First-principles data

Q: What does HSE06 on r²SCAN geometries give for an O atom (bonded to 1 In, 1 Ga and 1 Zn; 3.10 Å from the defect) at interstitial H (charge +1; as a hydroxyl; nearest metals In at 2.6 Å, In at 2.7 Å, Ga at 3.0 Å, Ga at 3.1 Å and Zn at 3.1 Å) in low-density non-crystalline InGaZnO$_4$ (mass density 5.24 g/cm³) (remark: such values missed their lab check; a learned potential made the glass)?
A: The quadrupole coupling C_Q of ¹⁷O is 6.40 MHz.